First-principles data

According to r²SCAN, trigonal Al2NdGe2 (space group P-3m1, No. 164) has an electric field gradient V_zz at Al of -0.33 ×10²¹ V/m², a quadrupole asymmetry parameter for aluminum of 0.00, a size of the Al NMR quadrupolar coupling C_Q of 1.18 MHz, a highest pure quadrupole resonance frequency of aluminum of 0.354 MHz, an electric field gradient V_zz at Ge of -2.07 ×10²¹ V/m² and a quadrupole asymmetry parameter for germanium of 0.00.